Computed values

| Crystal | Symmetry | System | Method | Remark | Highest stable charge q [e] | Lower limit of the stable charge states [e] |
|---|---|---|---|---|---|---|
| Al8SbAs7 | F-43m | Zr on Al's site, an ordered alloy, on the 16e site with 4 As neighbours at a mean 2.48 Å | DD-RSH-CAM | a further charge may be stable; this method missed its lab check | 1 | 0.00 |